Simulation summary

* RhRuCrSb in F-43m: DFT-r2SCAN modulus of rigidity 72 GPa, elastic modulus (E) 192 GPa
* Ni3Y in R-3m: DFT-PBE modulus of rigidity 53 GPa, elastic modulus (E) 141 GPa
* CdTi in Pm-3m, ISPIN = 1: DFT-r2SCAN modulus of rigidity 45 GPa, elastic modulus (E) 118 GPa
* Ru4ReNb5 in R-3m: DFT-PBE modulus of rigidity 43.4 GPa, elastic modulus (E) 122 GPa
* AuTi in P4/nmm, ISPIN = 1: DFT-r2SCAN modulus of rigidity 29 GPa, elastic modulus (E) 81 GPa
* Ga2ZnNi3 in P-3m1: DFT-r2SCAN modulus of rigidity 46 GPa, elastic modulus (E) 128 GPa
* RhScSi in Pnma: DFT-r2SCAN modulus of rigidity 82 GPa, elastic modulus (E) 210 GPa
* Y2Au3Si in Cm: DFT-r2SCAN modulus of rigidity 44 GPa, elastic modulus (E) 117 GPa